When an ordered alloy with Al on 1 of 4 Ga sites in GaN (P63mc) (wurtzite structure, neutral Ga3AlN4 cell of symmetry P3m1, Al fills whole (0001) planes, in tension along [0001], other stresses relaxed) is calculated with r2SCAN, the d(Ga–N) of the most stretched bond at tensile strain ε = 17.5% is 2.468 Å.